DFT results

With r²SCAN+rVV10, we obtain for Na3CrO3F3 in P1 (no spin) a density of 2.67 g/cm³ and a cohesive energy of 4.22 eV/atom.